Computed values

Task: estimate the result of a mean-field microkinetic model on optB88-vdW//rev-vdW-DF2 (worse than guessing on published processes) for thermal ALD of CoSi2 on Co/Si-terminated CoSi2(110) from Co(EtCp)2, then SiH2Cl2 (doses: 10 Pa for 2 s then 100 Pa for 10 s, with 5 s purges) (remark: this model missed its lab check; growth from the precursor alone may be false; the model has no sink for the precursor's carbon, so any that stays limits growth; some by-products' volatility is assumed; saturation is unsure, as dense layers rebuild the surface; no growth of CoSi2, with solid SiC favoured; that may be false, as this functional puts deposition too far uphill).
Answer: net Co loading per cycle at T = 100 °C 0.00 atoms/nm² and net Si loading per cycle at T = 100 °C 0.00 atoms/nm²

Q: What does a mean-field microkinetic model on RPBE//rev-vdW-DF2 (worse than guessing on published processes) give for Co(iPr-amd)2/HCOOH thermal ALD of Co on Co(0001) (doses: 10 Pa for 2 s then 100 Pa for 10 s, with 5 s purges, iPr-amd: N,N'-diisopropylacetamidinate) (remark: this model missed its lab check; the precursor already loosens a ligand as it lands; the model has no sink for the precursor's carbon, so any that stays limits growth; the precursor may be bound too weakly, as this method favours another spin; saturation is unsure, as dense layers rebuild the surface; no growth of Co; that may be false, as this functional puts deposition too far uphill)?
A: The net Co loading per cycle at T = 100 °C is 0.00 atoms/nm², the net Co loading per cycle at T = 200 °C is 0.00 atoms/nm², the net Co loading per cycle at T = 300 °C is 0.00 atoms/nm² and the net Co loading per cycle at T = 400 °C is 0.00 atoms/nm².